Computed values

HSE06 gives Hg1 S2 Te3 Zn4 [Cm, monoclinic] (-2.25% biaxial strain in the (001) plane) a calculated smallest direct gap of 1.464 eV, an energy relative to the unstrained cell of 7.577 meV/atom and a mean in-plane stress, positive in tension of -1.986 GPa. r²SCAN gives In1 Mn1 Ni6 [P4/mmm, tetragonal] a net magnetic moment of 0.81 μB per atom. r2SCAN+D3(BJ) predicts that C14H9I [Pnma, orthorhombic] (at 3 GPa) has a longest distance from H to its first shell of neighbours of 1.083 Å and a change in volume of -13.18 %. WC predicts that C7 Ta6 Zr1 [C2/m, monoclinic] has a density of states within about 0.4 eV of the Fermi level of 0.297 states/eV per atom. HSE06 gives Cs3 Rb1 Se2 [Ibam, orthorhombic] a formation energy of -1.17 eV per atom. r2SCAN+D3(BJ)-ATM gives C4H12F4O2Se2Sn2 [P-1] (at 2 GPa) a volume of 10.6 Å³ per atom. r²SCAN gives Au1 Hf1 Ni4 [F-43m, cubic] (remark: doubtful: it includes the strain energy of another functional's geometry) a formation energy of -0.44 eV per atom. r²SCAN predicts that Co1 Fe6 Pt2 Ru1 [P4mm, tetragonal] has a density of states within about 0.2 eV of the Fermi level of 0.717 states/eV per atom, a spin polarisation near the Fermi level of -21.60 % and a largest spin moment on one atom of 3.229 μB.